Simulation summary

## amorphous In-Ga-Zn oxide (In:Ga:Zn = 1:3:2), O atom (bonded to 1 Ga and 2 Zn; 3.11 Å from the defect) at interstitial H (charge -1; as H on metal; nearest metals Ga at 1.8 Å, Zn at 1.8 Å, Zn at 2.8 Å, In at 2.9 Å and Ga at 3.1 Å)
LAK on r2SCAN geometries results
remark: such values missed their lab check; a learned potential made the glass; usually not the lowest form at this charge
oxygen-17 quadrupolar coupling C_Q: 4.80 MHz

## a-In–Ga–Zn–O with cation ratio In:Ga:Zn = 1:4:1, O atom (bonded to 1 In, 1 Ga and 1 Zn; 1.98 Å from the defect) at interstitial H (charge -1; as a hydroxyl; nearest metals Ga at 2.4 Å, Ga at 2.6 Å, Zn at 2.7 Å, Ga at 2.8 Å and In at 3.0 Å)
r²SCAN results
remark: such values missed their lab check; a learned potential made the glass; it may ionize in a larger cell; metals trap two of the electrons, and in HSE06 such forms are almost never as stable as charge +1
oxygen-17 quadrupolar coupling C_Q: 4.05 MHz
electric-field-gradient (EFG) asymmetry η: 0.44

## a-In–Ga–Zn–O with cation ratio In:Ga:Zn = 2:1:2, O atom (bonded to 1 In, 1 Ga and 1 Zn; 2.99 Å from the defect) at an O vacancy holding one H (charge -1; as H on metal; the missing O was bonded to 1 Ga and 3 Zn; nearest metals Zn at 1.7 Å, Ga at 2.1 Å, Zn at 2.5 Å, Zn at 2.8 Å and In at 2.8 Å)
HSE06 on r2SCAN geometries results
remark: such values missed their lab check; a learned potential made the glass; it may ionize in a larger cell; metals trap two of the electrons, and in HSE06 such forms are almost never as stable as charge +1
oxygen-17 quadrupolar coupling C_Q: 5.80 MHz

## a-In–Ga–Zn–O with cation ratio In:Ga:Zn = 1:1:2, O atom (bonded to 3 In and 1 Zn; 2.90 Å from the defect) at interstitial H (charge -1; as a hydroxyl; nearest metals Zn at 2.2 Å, In at 2.4 Å, Zn at 2.4 Å, Zn at 2.7 Å and Zn at 3.0 Å)
HSE06 on r2SCAN geometries results
remark: such values missed their lab check; a learned potential made the glass; it may ionize in a larger cell; metals trap two of the electrons, and in HSE06 such forms are almost never as stable as charge +1
oxygen-17 quadrupolar coupling C_Q: -2.32 MHz

## amorphous oxide of Ga and Zn in the atomic ratio 2:1, O atom (bonded to 3 Ga; 3.41 Å from the defect) at interstitial H (charge -1; as a hydroxyl; nearest metals Ga at 2.4 Å, Ga at 2.4 Å, Ga at 2.7 Å, Zn at 2.8 Å and Ga at 3.1 Å)
r²SCAN results
remark: such values missed their lab check; a learned potential made the glass; metals trap two of the electrons; includes a lasting rearrangement of the glass
oxygen-17 quadrupolar coupling C_Q: 6.02 MHz
electric-field-gradient (EFG) asymmetry η: 0.42

## amorphous oxide of In and Zn in the atomic ratio 1:1, O atom (bonded to 4 In; 3.46 Å from the defect) at an O vacancy (charge 0; the missing O was bonded to 2 In and 2 Zn; nearest metals In at 1.7 Å, In at 2.0 Å, Zn at 2.1 Å, Zn at 2.5 Å and In at 3.6 Å)
LAK on r2SCAN geometries results
remark: such values missed their lab check; a learned potential made the glass
oxygen-17 quadrupolar coupling C_Q: -2.04 MHz

## amorphous oxide of Ga and Zn in the atomic ratio 1:5, O atom (bonded to 4 Zn; 3.87 Å from the defect) at an O vacancy with one H 2.3 Å away (charge -1; as H on metal; the missing O was bonded to 2 Ga and 1 Zn; the metals nearest to the vacant site are Ga at 1.6 Å, Ga at 1.8 Å, Zn at 2.5 Å, Zn at 2.9 Å and Zn at 3.3 Å)
HSE06 on r2SCAN geometries results
remark: such values missed their lab check; a learned potential made the glass; metals trap two of the electrons, and in HSE06 such forms are almost never as stable as charge +1
oxygen-17 quadrupolar coupling C_Q: -1.47 MHz

## amorphous In-Ga oxide (In:Ga = 3:1), O atom (bonded to 2 In and 1 Ga at 1.82 to 2.20 Å), defect-free, quenched sample 7
HSE06 on r2SCAN geometries results
remark: such values missed their lab check; a learned potential made the glass
oxygen-17 quadrupolar coupling C_Q: 3.84 MHz